Calculated properties

When GaCu2Ni3 (Cmmm) is calculated with r2SCAN, the elastic constant (C44) is 125 GPa, the elastic constant (C55) is 121 GPa and the elastic constant (C66) is 92.9 GPa.
When BaMgGe2 (Pnma) is calculated with r2SCAN, the formation energy is -0.54 eV/atom.
We ran r²SCAN+rVV10 on Bi3Y10Te3 (P-62m) and found that its nearest neighbours (Y–Te) is 3.06 Å, its nearest neighbours (Y–Bi) is 3.09 Å and its nearest neighbours (Y–Y) is 3.09 Å.
When AlCoFe2 (Pmmm) is calculated with r2SCAN, the magnetisation is 1.55 T and the spin polarisation at Fermi level is -45 %.